Computed values

r2SCAN gives tetragonal germanium phosphide a root-mean-square Fermi velocity of 15.06 10⁵ m/s, a plasma frequency along a of 9.78 eV, a plasma frequency along b of 9.78 eV and a plasma frequency along c of 3.09 eV.
r2SCAN gives cubic Ag4CdSn (#216) a root-mean-square Fermi velocity of 10.94 10⁵ m/s, a plasma frequency along a of 5.77 eV, a plasma frequency along b of 5.77 eV and a plasma frequency along c of 5.77 eV.
r2SCAN predicts that tetragonal LiThSb2 (#129) has a root-mean-square Fermi velocity of 6.30 10⁵ m/s, a plasma frequency along a of 3.95 eV, a plasma frequency along b of 3.95 eV, a plasma frequency along c of 1.60 eV and a ratio of the highest to the middle plasma frequency in r2SCAN of 1.0.
r2SCAN gives Ta2NbRu3 (Pmma) a root-mean-square Fermi velocity of 4.75 10⁵ m/s, a plasma frequency along a of 2.60 eV, a plasma frequency along b of 5.05 eV and a plasma frequency along c of 4.82 eV.
r2SCAN gives tetragonal Cu2AuGa8 (#123) a root-mean-square Fermi velocity of 10.51 10⁵ m/s, a plasma frequency along a of 7.09 eV, a plasma frequency along b of 7.09 eV and a plasma frequency along c of 6.80 eV.
r2SCAN gives rhombohedral ordered Hf0.5Ti0.5N (#166) a root-mean-square Fermi velocity of 7.12 10⁵ m/s, a plasma frequency along a of 7.31 eV, a plasma frequency along b of 7.31 eV and a plasma frequency along c of 6.27 eV.
r2SCAN predicts that rhombohedral Ta4Nb2C5 (#166) has a root-mean-square Fermi velocity of 5.79 10⁵ m/s, a plasma frequency along a of 4.76 eV, a plasma frequency along b of 4.76 eV and a plasma frequency along c of 3.06 eV.
r2SCAN gives Pt5Si3 (Pbam) a root-mean-square Fermi velocity of 5.52 10⁵ m/s, a plasma frequency along a of 4.10 eV, a plasma frequency along b of 3.19 eV and a plasma frequency along c of 3.71 eV.
r2SCAN gives Pt3Se4 (R-3m) a root-mean-square Fermi velocity of 6.21 10⁵ m/s, a plasma frequency along a of 4.51 eV, a plasma frequency along b of 4.51 eV and a plasma frequency along c of 2.72 eV.
r2SCAN gives orthorhombic Sc3S4 (#65) a root-mean-square Fermi velocity of 6.40 10⁵ m/s, a plasma frequency along a of 3.27 eV, a plasma frequency along b of 3.84 eV and a plasma frequency along c of 3.95 eV.
r2SCAN gives rhombohedral K4Sn3Nb8O24 (#160) a root-mean-square Fermi velocity of 3.62 10⁵ m/s.
r2SCAN predicts that hexagonal CaZnSi (#194) has a root-mean-square Fermi velocity of 3.61 10⁵ m/s and a ratio of the middle to the lowest plasma frequency of 1.4.
r2SCAN gives hexagonal MgReC2 (#194) a root-mean-square Fermi velocity of 3.61 10⁵ m/s, a plasma frequency along a of 4.27 eV, a plasma frequency along b of 4.27 eV and a plasma frequency along c of 3.63 eV.
r2SCAN predicts that As3Te2 (R-3m) has a root-mean-square Fermi velocity of 7.47 10⁵ m/s, a plasma frequency along a of 5.61 eV, a plasma frequency along b of 5.61 eV and a plasma frequency along c of 4.49 eV.
r2SCAN gives hexagonal Y2ZrB6 (#191) a root-mean-square Fermi velocity of 6.39 10⁵ m/s, a plasma frequency along a of 5.04 eV, a plasma frequency along b of 5.04 eV and a plasma frequency along c of 4.61 eV.
r2SCAN gives orthorhombic Ti5Pb3 (#63) a root-mean-square Fermi velocity of 1.91 10⁵ m/s, a plasma frequency along a of 1.26 eV, a plasma frequency along b of 1.12 eV and a plasma frequency along c of 2.43 eV.